According to r2SCAN meta-GGA, substitutional Fe on the Ga site near the a-SiO$_{2}$/a-InGaZnO$_{4}$ interface, model 2 (d$_{int}$ = 4.1 Å (in a-InGaZnO$_{4}$, from interface #1)) (remark: one site in one model; the glass itself may hold the carrier; includes a wider rearrangement of the stack; an unsure charge correction) has a (+2/+1) charge transition level above the VBM of amorphous InGaZnO$_{4}$ of 0.13 eV and a (+1/0) charge transition level above the VBM of amorphous InGaZnO$_{4}$ of 0.75 eV. At the r2SCAN meta-GGA level, a missing gallium atom with added H near the interface of amorphous Al$_{2}$O$_{3}$ on amorphous InGaZnO$_{4}$ (d$_{int}$ = 2.2 Å (in a-InGaZnO$_{4}$, from interface #1)) (remark: one site in one model; the glass itself may hold the carrier; the passivant doesn't stay bonded at the defect; includes a wider rearrangement of the stack; an unsure charge correction; the same calculation in HSE06 missed its lab check) shows a (+4/+2) charge transition level above the VBM of amorphous InGaZnO$_{4}$ of 0.08 eV. According to HSE06 hybrid DFT, near-interface W_Ga plus H in an a-HfO$_{2}$/a-InGaZnO$_{4}$ stack (d$_{int}$ = 1.4 Å (in a-InGaZnO$_{4}$, from interface #1)) (remark: one site in one model; one charge is only metastable; not checked against measurements) has a (+1/0) charge transition level above the VBM of amorphous InGaZnO$_{4}$ of 3.70 eV.